Relaxed structures from a DFT study of F on O's site next to Zr on Al's site in Al2O3 (R-3c)

They can include metastable forms and reference structures, such as a clean host or a free molecule. Learned potentials proposed many of the starting structures, and made any amorphous part.

A periodic cell (Al75FO113Zr, charge -1, net moment 1 μB), relaxed in DD-r2SCAN (32.2% exact exchange):
190
Lattice="4.7188 10.8976 -4.2966 7.0782 -9.5354 -4.2966 -11.797 -1.3622 -4.2966" pbc="T T T"
O -0.73 -1.465 -11.821
O 1.632 0.105 -11.815
O -0.912 1.355 -11.804
Al -0.002 0 -10.973
Al -0.033 -2.716 -10.534
Al -2.364 1.365 -10.494
Al 2.358 1.367 -10.505
O 0.803 -4.132 -9.794
O -1.702 -5.332 -9.682
O -3.83 -4.078 -9.664
O -1.67 -2.814 -9.688
O 3.065 -2.766 -9.737
O 5.438 -1.264 -9.66
O -4.007 -1.246 -9.666
O 0.701 -1.25 -9.671
O -1.454 0.009 -9.661
O 3.267 0.007 -9.667
O -4.003 1.251 -9.667
O 0.719 1.256 -9.669
O -1.632 2.837 -9.666
O 3.086 2.831 -9.666
O -3.804 4.086 -9.672
O 0.92 4.092 -9.667
O -1.632 5.338 -9.673
O 5.435 1.222 -9.643
Al -4.714 -5.459 -8.819
Al -0.12 -5.456 -8.838
Al 2.35 -1.358 -8.849
Al 7.074 -1.373 -8.827
Al -2.372 -1.345 -8.827
Al -4.719 2.727 -8.813
Al 0.003 2.731 -8.832
Al 4.721 2.714 -8.832
Al -2.359 6.811 -8.836
Al -2.424 -4.049 -8.359
Al 4.709 -0.013 -8.352
Al 9.433 -0.004 -8.354
Al -2.364 4.088 -8.351
Al 2.373 4.092 -8.367
Al -4.717 8.173 -8.359
Al -4.712 -8.179 -8.343
Al -4.731 0.008 -8.35
Al -0.004 0.008 -8.349
Zr 2.174 -4.295 -8.162
O -0.755 -6.728 -7.553
O -7.834 5.568 -7.557
O -3.073 5.587 -7.561
O -0.925 -9.547 -7.521
O -3.085 -8.286 -7.508
O -5.44 -6.706 -7.508
O -3.291 -5.445 -7.519
O 4.166 -4.268 -7.461
O -5.446 -4.194 -7.509
O -0.86 -4.11 -7.508
O -3.126 -2.58 -7.523
O 6.367 -2.613 -7.515
O 1.522 -2.477 -7.475
O -5.644 -1.36 -7.519
O 3.79 -1.385 -7.521
O 8.516 -1.36 -7.519
O -0.953 -1.326 -7.509
O -3.1 -0.093 -7.512
O 1.637 -0.068 -7.527
O 6.348 -0.115 -7.511
O -5.448 1.471 -7.52
O -0.722 1.48 -7.518
O 3.999 1.468 -7.515
O 8.715 1.464 -7.51
O -3.269 2.71 -7.54
O 1.45 2.734 -7.525
O 6.167 2.716 -7.507
O -5.438 3.981 -7.535
O -0.722 3.98 -7.521
O 4.001 3.972 -7.52
O 8.718 3.965 -7.505
O 1.643 5.559 -7.53
O -5.647 6.818 -7.548
O -0.906 6.804 -7.522
O -3.074 8.075 -7.541
Al -7.077 -6.812 -6.677
Al -2.351 -6.799 -6.68
Al -4.738 -2.72 -6.675
Al 4.737 -2.734 -6.674
Al 9.425 -2.724 -6.691
Al -7.094 1.365 -6.699
Al -2.366 1.375 -6.677
Al 2.363 1.376 -6.687
Al 7.078 1.358 -6.675
Al 0.007 5.449 -6.686
Al 4.718 5.447 -6.685
Al -4.707 5.476 -6.697
Al -2.365 9.527 -6.683
Al 2.406 -6.898 -6.63
Al -0.087 -2.69 -6.646
Al 0.08 -5.416 -6.275
Al 2.345 -9.582 -6.191
Al 4.779 -5.477 -6.18
Al -4.719 -5.448 -6.206
Al -7.081 -1.362 -6.206
Al 7.072 -1.356 -6.207
Al -2.394 -1.336 -6.201
Al 2.331 -1.343 -6.202
Al -9.448 2.713 -6.219
Al -4.733 2.739 -6.164
Al 0.01 2.724 -6.215
Al 4.724 2.724 -6.207
Al -2.366 6.808 -6.211
Al 2.364 6.811 -6.216
Al 7.081 6.812 -6.208
O -6.463 2.597 -5.457
O -3.852 4.247 -5.537
O 0.933 -6.84 -5.359
O -1.61 -5.56 -5.386
O 7.81 -5.567 -5.361
O -8.713 -3.974 -5.379
O -3.991 -3.976 -5.372
O -6.167 -2.73 -5.379
O -1.477 -2.688 -5.35
O 3.26 -2.744 -5.395
O -8.716 -1.477 -5.375
O -4.013 -1.471 -5.362
O 5.433 -1.477 -5.372
O -6.359 0.098 -5.366
O -1.639 0.116 -5.36
O 3.082 0.109 -5.372
O -8.552 1.337 -5.386
O -3.804 1.353 -5.36
O 0.92 1.369 -5.369
O 5.626 1.359 -5.367
O -1.614 2.603 -5.373
O 3.086 2.612 -5.377
O 0.74 4.197 -5.389
O 5.443 4.196 -5.373
O 3.275 5.447 -5.385
O -1.417 5.456 -5.371
O 0.735 6.702 -5.372
O 5.441 6.7 -5.38
O 3.081 8.285 -5.376
O 0.914 9.519 -5.36
O 3.09 -8.105 -5.346
O 5.672 -6.824 -5.328
O 3.124 -5.59 -5.33
O 5.46 -3.98 -5.337
O 0.689 -3.926 -5.322
O 0.705 -1.442 -5.341
Al 4.731 -8.183 -4.519
Al -2.345 -4.093 -4.548
Al 2.35 -4.101 -4.538
Al -9.44 -0.008 -4.532
Al -4.729 -0.012 -4.508
Al 0.002 0.012 -4.523
Al 4.715 -0.005 -4.533
Al -2.288 4.073 -4.529
Al 2.366 4.087 -4.544
Al 4.718 8.172 -4.547
Al -4.712 -2.741 -4.055
Al 4.72 -2.736 -4.055
Al -7.083 1.344 -4.07
Al 2.361 1.358 -4.063
Al 0.019 5.45 -4.061
Al 4.719 5.452 -4.059
Al 2.361 -6.82 -4.04
Al 0.004 -2.711 -4.037
Al -2.339 1.342 -4.042
F -4.913 3.135 -3.965
O 1.636 -5.341 -3.222
O -0.915 -4.083 -3.218
O 3.804 -4.089 -3.22
O -3.079 -2.841 -3.219
O 1.644 -2.833 -3.213
O -5.44 -1.305 -3.207
O -0.722 -1.252 -3.204
O 3.994 -1.258 -3.231
O -3.27 -0.022 -3.215
O 1.458 -0.002 -3.219
O -5.486 1.119 -3.153
O -0.693 1.23 -3.216
O 3.994 1.246 -3.228
O 1.647 2.826 -3.227
O -0.821 4.068 -3.227
O 3.787 4.087 -3.248
O 1.64 5.34 -3.233
O -2.901 2.77 -3.113
Al -2.358 -1.371 -2.382
Al 2.364 -1.364 -2.385
Al 0.024 2.705 -2.38
Al 0.003 -0.007 -1.906
O 0.914 -1.363 -1.078
O -1.636 -0.114 -1.067
O 0.73 1.458 -1.068

A periodic cell (Al75FO113Zr, charge +1, net moment 1 μB), relaxed in r2SCAN:
190
Lattice="4.7594 10.9914 -4.332 7.1392 -9.6175 -4.332 -11.8986 -1.3739 -4.332" pbc="T T T"
O -0.734 -1.472 -11.921
O 1.654 0.121 -11.92
O -0.918 1.378 -11.909
Al 0.004 0.015 -11.074
Al -0.037 -2.713 -10.643
Al -2.383 1.374 -10.571
Al 2.377 1.394 -10.6
O 0.818 -4.151 -9.905
O -1.719 -5.385 -9.778
O 3.089 -2.775 -9.828
O 0.719 -1.247 -9.762
O 3.309 0.035 -9.761
O 0.727 1.275 -9.756
O 3.111 2.871 -9.75
O -3.838 4.123 -9.753
O 0.92 4.126 -9.75
O -1.654 5.387 -9.751
O -3.845 -4.114 -9.744
O -1.657 -2.858 -9.744
O -4.033 -1.264 -9.737
O 5.486 -1.265 -9.744
O -1.46 0.006 -9.739
O 5.492 1.249 -9.735
O -4.034 1.26 -9.738
O -1.651 2.862 -9.746
Al -0.118 -5.493 -9.043
Al -4.749 -5.496 -8.897
Al -2.385 -1.364 -8.903
Al 7.137 -1.39 -8.898
Al 2.374 -1.279 -8.937
Al 4.751 2.722 -8.881
Al -4.761 2.751 -8.913
Al -0.003 2.754 -8.908
Al -2.384 6.874 -8.917
Al -4.757 -8.241 -8.423
Al -2.394 -4.103 -8.433
Al -4.768 0.003 -8.412
Al -0.01 0.014 -8.421
Al 4.771 -0.006 -8.418
Al 9.515 -0.004 -8.421
Al -2.381 4.122 -8.424
Al 2.373 4.122 -8.414
Al -4.759 8.257 -8.438
Zr 2.293 -4.09 -8.324
O -0.918 -9.606 -7.584
O -3.105 -8.348 -7.588
O -5.479 -6.758 -7.575
O -0.721 -6.738 -7.581
O -3.287 -5.484 -7.581
O -0.638 -4.264 -7.618
O -5.482 -4.231 -7.572
O -3.104 -2.639 -7.571
O 6.426 -2.636 -7.577
O -5.683 -1.375 -7.573
O -0.949 -1.356 -7.573
O 3.822 -1.383 -7.593
O 8.595 -1.371 -7.579
O -3.122 -0.108 -7.573
O 6.411 -0.117 -7.571
O 1.655 -0.044 -7.596
O -5.497 1.49 -7.57
O -0.733 1.491 -7.581
O 4.035 1.481 -7.576
O 8.798 1.475 -7.562
O -3.301 2.739 -7.592
O 6.218 2.733 -7.55
O 1.454 2.76 -7.581
O -5.487 4.008 -7.602
O -0.734 4.012 -7.583
O 4.025 4.006 -7.577
O 8.792 4.003 -7.567
O -7.902 5.618 -7.622
O -3.113 5.614 -7.595
O 1.649 5.61 -7.579
O -5.696 6.885 -7.624
O -0.924 6.867 -7.582
O -3.104 8.145 -7.604
O 4.207 -4.279 -7.532
O 1.522 -2.43 -7.55
F 1.49 -5.805 -7.369
Al 9.498 -2.749 -6.765
Al -4.776 5.516 -6.807
Al -7.133 -6.87 -6.737
Al -2.399 -6.872 -6.744
Al -4.763 -2.749 -6.733
Al -0.068 -2.713 -6.7
Al 4.792 -2.733 -6.724
Al -7.147 1.371 -6.74
Al -2.38 1.375 -6.743
Al 2.382 1.402 -6.739
Al 7.144 1.363 -6.724
Al -0.002 5.492 -6.741
Al 4.753 5.491 -6.739
Al -2.39 9.619 -6.745
Al 2.499 -7.052 -6.6
Al -4.764 -5.491 -6.25
Al -7.136 -1.37 -6.252
Al -2.401 -1.359 -6.253
Al 7.143 -1.369 -6.251
Al -9.546 2.729 -6.281
Al -4.749 2.738 -6.276
Al 0.002 2.745 -6.261
Al -2.373 6.879 -6.274
Al 2.373 6.866 -6.252
Al 7.14 6.869 -6.258
Al 2.373 -9.69 -6.244
Al -0.059 -5.564 -6.176
Al 4.811 -5.504 -6.234
Al 2.365 -1.33 -6.242
Al 4.765 2.743 -6.242
O 0.76 -4.052 -5.482
O 3.286 -2.766 -5.456
O -3.987 4.206 -5.459
O 3.124 -8.21 -5.361
O 0.927 -6.91 -5.359
O 5.688 -6.887 -5.404
O -1.676 -5.603 -5.405
O 3.128 -5.648 -5.41
O 7.866 -5.613 -5.412
O -8.79 -4.008 -5.43
O -4.033 -4.01 -5.41
O 5.506 -4.009 -5.385
O -1.461 -2.758 -5.421
O -6.217 -2.746 -5.417
O -8.787 -1.48 -5.422
O -4.035 -1.487 -5.409
O 0.715 -1.485 -5.384
O 5.485 -1.487 -5.415
O -6.407 0.124 -5.405
O -1.654 0.107 -5.409
O 3.112 0.119 -5.411
O -8.589 1.391 -5.414
O -3.84 1.37 -5.409
O 0.923 1.376 -5.412
O 5.68 1.369 -5.4
O -1.643 2.62 -5.416
O 3.111 2.638 -5.413
O -6.393 2.664 -5.383
O 0.729 4.229 -5.424
O 5.486 4.233 -5.416
O -1.459 5.495 -5.418
O 3.3 5.492 -5.425
O 0.727 6.753 -5.414
O 5.486 6.757 -5.429
O 3.108 8.352 -5.427
O 0.926 9.591 -5.407
Al -2.396 -4.116 -4.557
Al 2.393 -4.14 -4.573
Al -9.511 0.005 -4.581
Al -4.757 -0.005 -4.566
Al -0.002 0.008 -4.564
Al 4.761 -0.003 -4.566
Al -2.329 4.095 -4.576
Al 2.377 4.122 -4.585
Al 4.758 8.244 -4.603
Al 4.783 -8.264 -4.543
Al -4.765 -2.755 -4.088
Al 4.77 -2.755 -4.083
Al 0.003 -2.737 -4.069
Al -7.125 1.376 -4.076
Al -2.377 1.353 -4.093
Al 2.383 1.37 -4.09
Al 0.001 5.486 -4.092
Al 4.752 5.5 -4.1
Al 2.371 -6.884 -4.023
O -0.914 -4.125 -3.266
O 3.837 -4.128 -3.259
O -3.109 -2.862 -3.251
O 1.654 -2.869 -3.265
O 4.03 -1.269 -3.26
O 1.46 -0.001 -3.252
O -0.875 4.079 -3.257
O 1.645 5.376 -3.262
O 1.648 -5.385 -3.248
O -5.491 -1.277 -3.243
O -0.733 -1.266 -3.243
O -3.301 -0.014 -3.24
O -5.476 1.233 -3.217
O -0.729 1.249 -3.245
O 4.031 1.26 -3.243
O -3.104 2.832 -3.235
O 1.661 2.851 -3.249
O 3.841 4.129 -3.243
Al -2.373 -1.383 -2.403
Al 2.382 -1.375 -2.418
Al 0.014 2.722 -2.408
Al 0 -0.005 -1.922
O 0.924 -1.373 -1.1
O -1.648 -0.12 -1.076
O 0.736 1.482 -1.086

A periodic cell (Al75FO113Zr, charge -1, net moment 1 μB), relaxed in r2SCAN:
190
Lattice="4.7594 10.9914 -4.332 7.1392 -9.6175 -4.332 -11.8986 -1.3739 -4.332" pbc="T T T"
O -0.736 -1.478 -11.918
O 1.646 0.106 -11.912
O -0.92 1.367 -11.901
Al -0.002 0.001 -11.065
Al -0.033 -2.738 -10.619
Al -2.384 1.377 -10.578
Al 2.378 1.378 -10.589
O 0.815 -4.164 -9.876
O -1.715 -5.378 -9.763
O -1.683 -2.839 -9.768
O 3.092 -2.79 -9.818
O -3.836 4.121 -9.751
O -1.646 5.384 -9.753
O -3.862 -4.113 -9.743
O -4.041 -1.257 -9.745
O 0.708 -1.261 -9.75
O 5.485 -1.275 -9.739
O -1.466 0.009 -9.74
O 3.296 0.006 -9.746
O 5.481 1.232 -9.721
O -4.037 1.262 -9.746
O 0.726 1.266 -9.748
O -1.646 2.861 -9.745
O 3.113 2.855 -9.745
O 0.929 4.127 -9.746
Al -4.755 -5.506 -8.894
Al -0.12 -5.506 -8.916
Al -2.391 -1.357 -8.902
Al 2.372 -1.372 -8.925
Al 7.135 -1.384 -8.902
Al -4.759 2.75 -8.888
Al 4.761 2.735 -8.904
Al 0.003 2.754 -8.906
Al -2.379 6.87 -8.911
Al -4.753 -8.249 -8.41
Al -2.443 -4.084 -8.426
Al -4.771 0.008 -8.416
Al -0.004 0.008 -8.416
Al 4.75 -0.013 -8.419
Al 9.514 -0.004 -8.421
Al -2.383 4.123 -8.418
Al 2.394 4.127 -8.434
Al -4.757 8.244 -8.426
Zr 2.189 -4.337 -8.228
O -0.933 -9.63 -7.583
O -3.112 -8.357 -7.57
O -5.486 -6.764 -7.57
O -0.76 -6.789 -7.617
O -3.318 -5.492 -7.581
O -5.492 -4.23 -7.571
O -0.863 -4.145 -7.571
O -3.151 -2.603 -7.585
O 6.421 -2.635 -7.577
O -5.692 -1.372 -7.581
O 3.823 -1.396 -7.583
O 8.589 -1.372 -7.582
O -0.96 -1.338 -7.571
O -3.126 -0.095 -7.574
O 1.651 -0.071 -7.588
O 6.402 -0.117 -7.572
O -5.495 1.483 -7.583
O -0.729 1.492 -7.579
O 4.033 1.48 -7.576
O 8.791 1.476 -7.572
O -3.297 2.734 -7.601
O 6.22 2.738 -7.566
O 1.462 2.757 -7.587
O -5.485 4.015 -7.597
O -0.728 4.014 -7.583
O 4.035 4.006 -7.58
O 8.794 3.999 -7.564
O -7.901 5.616 -7.618
O -3.099 5.635 -7.623
O 1.657 5.607 -7.592
O -5.695 6.877 -7.611
O -0.914 6.863 -7.584
O -3.1 8.145 -7.604
O 4.193 -4.304 -7.522
O 1.539 -2.504 -7.536
Al -7.156 1.376 -6.757
Al -4.747 5.525 -6.754
Al -7.137 -6.871 -6.734
Al -2.369 -6.857 -6.737
Al 2.421 -6.949 -6.684
Al 4.776 -2.757 -6.731
Al -4.778 -2.743 -6.732
Al -0.087 -2.714 -6.703
Al 9.506 -2.748 -6.748
Al -2.387 1.387 -6.733
Al 2.383 1.387 -6.744
Al 7.139 1.369 -6.731
Al 0.007 5.496 -6.743
Al 4.758 5.494 -6.742
Al -2.385 9.609 -6.74
Al -4.758 -5.495 -6.255
Al 0.088 -5.466 -6.327
Al -7.142 -1.374 -6.255
Al 2.351 -1.355 -6.251
Al 7.132 -1.368 -6.256
Al -9.53 2.736 -6.268
Al 0.009 2.748 -6.263
Al 4.765 2.747 -6.255
Al -2.386 6.868 -6.261
Al 2.384 6.87 -6.266
Al 7.142 6.871 -6.256
Al 2.365 -9.661 -6.24
Al 4.817 -5.525 -6.228
Al -2.413 -1.347 -6.25
Al -4.775 2.761 -6.215
O -3.888 4.286 -5.582
O -6.521 2.616 -5.507
O 3.117 -8.172 -5.39
O 0.94 -6.902 -5.395
O 5.721 -6.883 -5.373
O -1.623 -5.609 -5.431
O 3.155 -5.637 -5.366
O 7.877 -5.615 -5.405
O -8.788 -4.007 -5.423
O -4.025 -4.01 -5.416
O 0.698 -3.959 -5.367
O 5.507 -4.014 -5.382
O -6.219 -2.754 -5.424
O 3.289 -2.766 -5.437
O -1.488 -2.712 -5.395
O -8.791 -1.49 -5.419
O -4.047 -1.484 -5.406
O 0.711 -1.454 -5.386
O 5.48 -1.49 -5.416
O -6.414 0.098 -5.41
O -1.654 0.118 -5.404
O 3.108 0.11 -5.416
O -8.627 1.348 -5.432
O -3.837 1.364 -5.405
O 0.927 1.38 -5.414
O 5.674 1.37 -5.411
O -1.63 2.626 -5.417
O 3.112 2.634 -5.421
O 0.745 4.234 -5.433
O 5.49 4.232 -5.417
O -1.431 5.504 -5.415
O 3.303 5.494 -5.43
O 0.741 6.76 -5.416
O 5.488 6.758 -5.424
O 3.108 8.357 -5.42
O 0.922 9.602 -5.404
Al 4.771 -8.254 -4.559
Al -2.364 -4.129 -4.588
Al 2.371 -4.135 -4.576
Al -9.522 -0.008 -4.571
Al 0.001 0.012 -4.563
Al 4.755 -0.005 -4.572
Al -2.311 4.111 -4.569
Al 2.386 4.122 -4.584
Al 4.759 8.242 -4.587
Al -4.769 -0.012 -4.547
Al 2.381 -6.879 -4.068
Al -4.752 -2.765 -4.086
Al 4.762 -2.759 -4.086
Al 0.004 -2.734 -4.069
Al -7.144 1.353 -4.102
Al -2.36 1.356 -4.072
Al 2.381 1.37 -4.094
Al 0.018 5.497 -4.093
Al 4.76 5.499 -4.091
F -4.963 3.162 -4.005
O 4.029 -1.269 -3.257
O 4.028 1.257 -3.255
O 1.66 2.851 -3.254
O -0.832 4.105 -3.253
O 3.818 4.122 -3.277
O 1.653 5.386 -3.259
O 1.65 -5.386 -3.247
O -0.923 -4.118 -3.245
O 3.837 -4.123 -3.244
O -3.105 -2.865 -3.246
O 1.658 -2.857 -3.239
O -5.486 -1.316 -3.233
O -0.728 -1.263 -3.231
O -3.298 -0.021 -3.242
O 1.47 -0.002 -3.246
O -5.533 1.13 -3.178
O -0.7 1.242 -3.243
O -2.931 2.797 -3.14
Al -2.379 -1.382 -2.404
Al 2.384 -1.375 -2.407
Al 0.023 2.729 -2.402
Al 0.003 -0.007 -1.92
O 0.922 -1.374 -1.087
O -1.65 -0.115 -1.076
O 0.735 1.472 -1.077
